DFT results

Formula	Space group	Method	Result	lab value
InRu2CoSc4	R-3m	r²SCAN	formation energy -0.5 eV per atom	-
eakerite (Ca2Al2SnSi6O18(OH)2·2H2O)	-	r2SCAN shifted to the HSE06 gap	onset of direct absorption at 1 per μm 7.12 eV; calculated onset above band gap 0.70 eV; onset of direct absorption at 10 per μm 7.85 eV; direct absorption at 589 nm 0.00 per μm; efficiency of an ideal solar cell 0.5 μm thick by direct absorption 0.0 %	-
Al3AgAs2Se2	P-4m2	r²SCAN	electron density of states mass 0.17 m_e; effective density of conduction states at 300 K 1.8e+18 per cm³; distance to the next conduction band 0.12 eV; hole mass 1.1 m_e; hole density of states mass 2.8 m_e; effective density of valence states at 300 K 1.2e+20 per cm³	-
Sn3In4MgBa2	P-4m2	r²SCAN	colour CIELAB (L*) 81; colour CIELAB (a*) 2; colour CIELAB (b*) -2; colour CIELAB (C*) 2	-
Sc2TaPd9	P4/mmm	r²SCAN	formation energy -0.8 eV per atom	-
Ga2FeZr6	P-62m	r²SCAN	mean spins within spheres (Fe) 1.41 μB	-
VTi10Sb5	I422	r²SCAN	largest spin moment within a sphere 1.15 μB	-
Y4PSe3	Cmmm	r²SCAN	electrons per atom (filled shells, Y 4d) 2.1; electrons per atom (filled shells, P 3p) 3.9; band centre from the Fermi level (filled shells, P 3p) -3.67 eV; electrons per atom (filled shells, Se 4p) 4.7; band centre from the Fermi level (filled shells, Se 4p) -5.02 eV	-
WTaMg2O6	R3	r2SCAN+U	bulk over shear modulus 2.10; longitudinal sound speed 6.32 km/s; transverse sound speed 3.41 km/s; mean sound speed 3.81 km/s; Debye temperature 508 K; minimum lattice thermal conductivity 1.5 W/(m K)	-
VMnMg14O16	P4/mmm	r2SCAN+U	electron effective mass 0.37 electron masses	-
UK3F7	I4_1/a	r2SCAN+U	distance to the next valence band of its spin 0.00 eV	-
CaSrRb2Br6	P2_1/c	r2SCAN+rVV10 shifted to the HSE06 gap	refractive index at long wavelengths 1.70; electronic permittivity 2.90; refractive index at 589 nm 1.73; birefringence at long wavelengths 0.005; birefringence at 589 nm 0.005; Abbe number 36	-
ULi2Br6	C2/m	r2SCAN+U	hole mass (along b) 3.9 m_e; hole mass (at 9° from [101]) 5.6 m_e; hole mass (at 9° from [10−1]) 15 m_e	-
Sr3Ca4Mg	P4/mmm	r²SCAN	field gradient Vzz (Mg) 0.09 ×10²¹ V/m²; field gradient's asymmetry (Mg) 0.00; quadrupole coupling size (Mg) 0.443 MHz; highest NQR line (Mg) 0.133 MHz	-
Zn2SrBa2Ge2	R-3m	r2SCAN+rVV10	field gradient Vzz (Ba) -9.07 ×10²¹ V/m²; field gradient's asymmetry (Ba) 0.00; quadrupole coupling size (Ba) 51.8 MHz; highest NQR line (Ba) 25.9 MHz; field gradient Vzz (Sr) -1.08 ×10²¹ V/m²; field gradient's asymmetry (Sr) 0.00	-
NaCl-type CeTe	-	r2SCAN+rVV10	formation energy -1.7 eV per atom	formation enthalpy -336 kJ/mol, or -1.74 eV/atom (calorimetry)